Simulation summary

r2SCAN run on ZrC on a F-terminated diamond(110) substrate finished: interface energy = -3.00 J/m²
r²SCAN+rVV10 with HSE06 band edges run on tetragonal SnO2(101) contacted by tetragonal Pt3Ge(101) (remark: this method failed a lab check: a barrier's change between two metals on one substrate) finished: electron barrier = 0.45 eV, hole barrier = 2.40 eV
r²SCAN+rVV10 run on orthorhombic NiSi(001) deposited on InSe(0001) (P-6m2) finished: shortest distance across = 2.49 Å, interface dipole = 0.00 eV
r²SCAN+rVV10 run on W(110)/PtSi(111) (MnP structure) finished: work of separation = 4.21 J/m², work of adhesion (at most twice the metal's surface energy) = 4.21 J/m², contact angle = 86 degrees, spacing = 1.91 Å
r²SCAN with HSE06 band edges run on Cd3Be on amorphous HfO2 (remark: a learned potential made the glass; doubtful) finished: hole barrier = 4.188 eV
r²SCAN+rVV10 run on tetragonal FePt(001) deposited on tetragonal AlGaAs2(112) [zincblende (110)] (remark: this method failed a lab check: work of separation) finished: work of separation = 2.47 J/m²
r2SCAN run on F as an interstitial at the interface of Al(001) on Ge(001), 1.55×10¹⁴ per cm² (remark: another sort of site lies lower; a lone dopant may differ; an idealized interface; this method failed its lab check) finished: partition energy (inside Al less inside Ge) = -0.70 eV, shift of the electron barrier (doped less clean) = 0.02 eV
HSE06 + spin-orbit coupling run on GaSb/Al0.8125Ga0.1875As0.125Sb0.875 heterostructure on a (001) GaSb substrate finished: electron barrier from the first layer into the second = 0.418 eV, hole barrier from the first layer into the second = 0.418 eV, calculated first layer's gap = 0.589 eV, calculated second layer's gap = 1.425 eV